BeGeN2 (space group #33), carriers: electrons; HSE06 with spin-orbit coupling where it matters, at 300 K; n-type DOS effective mass m_d* at the HSE06 level 0.37 m_0
In2Si2O7 (space group C2/m); r²SCAN; maximum directional lattice thermal conductivity at 300 K from the Boltzmann transport equation with r2SCAN 10.90 W/mK; increase in κ_L from natural abundance to isotopically pure at 300 K in r2SCAN 0.18 %
TlPt2Se3 (space group #164); strained cells' stresses (r2SCAN+rVV10); longitudinal elastic constant c_l (input to AMSET) 73 GPa
GaNb3O9 (space group #51); r²SCAN; magnetization M 0.0 Bohr magnetons per atom
LiDyOSe (space group #129); r2SCAN+rVV10; formation energy per atom -2.7 eV/atom
CsNb4O5F (space group #123); r²SCAN; V/N 14 Å³ per atom
CoBe2 (space group #63), (041)-oriented surface, without spin polarization; r²SCAN; surface formation energy 2.6 J/m^2
zinc blende InP; r²SCAN; maximum directional lattice thermal conductivity at 300 K from the Boltzmann transport equation with r2SCAN 74.32 W/mK
ScAl(BO3)2 (space group #148); HSE; calculated VBM–CBM gap 6.5 eV
Hf2TaMn3 (space group #194); GGA-PBEsol; bulk modulus B_0 192 GPa
Mn2Fe3Al4 (space group #164); r²SCAN; magnetization M 1.5 Bohr magnetons per atom
orthorhombic ZnAs; ensemble Monte Carlo (on r2SCAN's valleys corrected by HSE06) (remark: with couplings borrowed from higher states); electron drift velocity v_d at E = 100 kV/cm 0.54 10⁷ cm/s
PaPt2Al (space group P63/mmc); r2SCAN, from the optical spectrum; intraband plasma energy ħω_p 3.55 eV
alpha-cristobalite GeO2 (space group P41212); r²SCAN; bulk modulus B_0 20 GPa; vs experimental value: GeO2 (argutite, P42/mnm): bulk modulus 258 GPa (isothermal)
Ca3Ge2O7 (space group #36); r²SCAN; magnetization M 0.0 Bohr magnetons per atom
SbS2 (space group #4); a fit to the RPA's screening (on r2SCAN's bands); inverse screening length 1.24 Å⁻¹